Calculated properties

1. δ-AuSn, substitutional beryllium on the gold site, 1-in-16 replacement: PBEsol density of states within about 0.4 eV of the Fermi level 0.342 states/eV per atom
2. Fe-Pt-Ni compound FePt₂Ni (space group P4/mmm, tetragonal): HSE06 density of states within about 0.4 eV of the Fermi level 0.315 states/eV per atom, spin polarisation near the Fermi level -45.40 %, largest spin moment on one atom 3.712 μB
3. Hf₄NiSi (hafnium nickel silicide) (space group P4/mcc, tetragonal): r2SCAN density of states within about 0.4 eV of the Fermi level 0.884 states/eV per atom
4. Y₂Ge₃ (yttrium germanide) (space group Immm, orthorhombic), neutral missing yttrium atom, calculated in a cell of 25 atoms: r2SCAN density of states within about 0.4 eV of the Fermi level 0.389 states/eV per atom